Simulation summary

## La2In3Bi3 in Pmmm
r²SCAN+rVV10 results
formation energy: -0.6 eV per atom

## ZrSi2 in Cmcm, (061) surface
r²SCAN results
surface energy: 1.5 J/m²

## spinel manganous ferrite in Fd-3m
HSE06, on the structure from r²SCAN+U, of the electrons alone, at long wavelengths results
birefringence: 0.000
refractive index: 2.308
experimental value: refractive index 2.3 (jacobsite, at 589 nm)

## Bi2Ga4O9 in P2_12_12, temperature: 900, bands: hse06, carriers: electrons, doping: 19
AMSET without the carriers' screening of phonons (r²SCAN's bands fitted to HSE06's, with spin-orbit coupling) results
Seebeck coefficient with 10¹⁹ electrons per cm³ at 900 K by AMSET: -394 μV/K
peak power factor with electrons at 900 K by AMSET: 1.7 μW/(cm K²)
peak power factor with electrons at 900 K by AMSET along the best axis: 3.3 μW/(cm K²)
ratio of the best axis's peak power factor with electrons at 900 K by AMSET to the worst axis's at that doping: 4.2
peak figure of merit with electrons at 900 K for an assumed lattice: 0.14

## ScTaN2 in P63/mmc
r²SCAN results
shear modulus: 211 GPa
Young's modulus: 511 GPa

## La2Fe2Se5 in Cmc2_1
r²SCAN results
largest atomic moment: 3.40 μB
magnetisation: 0.00 T
lead of parallel spins over the best other order: -21 meV per magnetic atom

## HfNbInC in P-3m1
the bands' velocities (r²SCAN, with PBEsol's spin-orbit correction) results
plasma energy in r2SCAN, with any correction for spin-orbit coupling: 2.53 eV

## corundum-type diindium trisulfide, temperature: 300, bands: hse06, carriers: holes, doping: 19
r²SCAN's bands fitted to HSE06's (with spin-orbit coupling) results
band gap of the bands used, in HSE06 with spin-orbit coupling: 1.47 eV

## Sr2BeSi2O7 in P-421m
r²SCAN results
density: 3.90 g/cm³
energy above competing phases: 2 meV/atom
cohesive energy: 6.27 eV/atom

## Fe2Ti2O7 in C2/m
r²SCAN+U results
largest atomic moment: 3.94 μB
magnetisation: 0.00 T
lead of parallel spins over the best other order: -49 meV per magnetic atom

## Cu2MgSiS4 in I-42m
r²SCAN results
electronic permittivity by r2SCAN: 6.08

## YRuGa3 in Pm-3m
r²SCAN, for the best-conducting or the mean polarisation results
remark: above a zero of ε1 at 0.93 eV that is too damped to count
energy of the lowest plasmon for the best-conducting or the mean polarisation: 16.03 eV

## Ba3Ta4O12(100) in Im-3m
PBEsol results
surface energy: 1.1 J/m²

## MgZr2N3 in Pnma
r²SCAN results
width of the clear window above the lowest plasmon: 0.82 eV
width of the hyperbolic range of photon energy: 0.00 eV
chroma C*: 39
lightness L*: 47
redness a*: 39
yellowness b*: 0.0

## Au4InSb3 in P-6m2
r²SCAN+rVV10, from the optical spectrum results
plasma energy of the free electrons: 5.83 eV

## Rb2InGe4As7 in Cm
HSE06 results
calculated least direct gap: 0.89 eV